Calculated properties

Se8SnZr3 (space group R-3m, rhombohedral) by rVV10 -> formation energy per atom -1.01 eV/atom
HgPbSSe (space group P3m1, trigonal) by DFT (r2SCAN) -> formation energy per atom -0.42 eV/atom